Task: estimate the DFT (r2SCAN) result for Al4AsN3 [Cm].
Answer: volume per atom 13 Å³/atom

Q: What does DFT (LDA) give for CrS2 [Fd-3m]?
A: The N(E) within ~0.4 eV of E_F is 0.681 states/eV per atom, the spin polarization near the Fermi level is 74.04 % and the maximum spin magnetic moment on a single atom is 2.374 Bohr magnetons.